trigonal MgO$_2$H$_2$(0001)/cubic CdTe(111)A stack, lattice match 3 by r²SCAN+rVV10 → separation work 0.282 J m⁻², shortest interatomic distance across the interface 2.69 Å, interface dipole -0.565 eV
V3P (space group I-4) by DFT-r2SCAN → atomic volume 12.7 Å^3/atom
cubic NiAl(110)/rock-salt PaN(110) stack by r²SCAN+rVV10 → separation work 2.27 J m⁻², shortest interatomic distance across the interface 2.09 Å, contact potential V$_c$ 2.12 eV
hexagonal BaAg$_5$(11-21)/cubic SrO(100) stack by r²SCAN+rVV10 → shortest interatomic distance across the interface 2.45 Å, interface dipole 1.29 eV
orthorhombic CrB(111)/orthorhombic AlGaN$_2$(110) [wurtzite (10-10)] stack, lattice match 2 by r²SCAN+rVV10 (remark: this method failed a lab check: work of separation) → separation work 2.32 J m⁻²
L12 NbRh$_3$(100)/cubic GaSb(100) stack by r²SCAN+rVV10 → shortest interatomic distance across the interface 2.41 Å
1L PdSe$_2$ on a TaS$_2$ electrode by r²SCAN+rVV10 with HSE06 band edges (remark: this method failed a lab check: a barrier's change between two contacts, against spectra) → n-type Schottky barrier 1.78 eV, p-type Schottky barrier 0.462 eV
I-42d CuGaS2(110) on Cc Cu2GeS3(010) by r²SCAN+rVV10 → separation work 1.34 J m⁻², shortest interatomic distance across the interface 2.25 Å, interface dipole -0.335 eV